{"formula": "GaAlSb2", "sg": "C222", "case": "neutral Ga-on-Al antisite defect (GaAl) (site 2 of 2), 24-atom cell, from the pure elements", "xc": "HSE06", "remark": "doubtful: it includes the strain energy of another functional's geometry", "defect formation energy [eV]": 0.07}
{"formula": "VPdNi4", "sg": "F-43m", "case": "neutral interstitial N (N_i), 24-atom cell, from the pure elements", "xc": "BEEF-vdW", "remark": "doubtful: it includes the strain energy of another functional's geometry", "defect formation energy [eV]": 1.67}
{"formula": "SnSi4C", "sg": "Imm2", "case": "neutral Si-on-C antisite defect (SiC), 30-atom cell, from the pure elements", "xc": "LDA", "remark": "doubtful: it includes the strain energy of another functional's geometry", "defect formation energy [eV]": -2.39}
{"formula": "ScPt2Zn", "sg": "P63/mmc", "case": "neutral Sc self-interstitial (Sc_i), 32-atom cell, from the pure elements", "xc": "HSE06", "remark": "doubtful: it includes the strain energy of another functional's geometry", "defect formation energy [eV]": -1.44}